intermetallic LaY5Mg6 (Cmmm) / r2SCAN / Bader volume averaged over La sites 32.0 Å^3 / Bader volume averaged over Y sites 24.2 Å^3 / Bader volume averaged over Mg sites 31.2 Å^3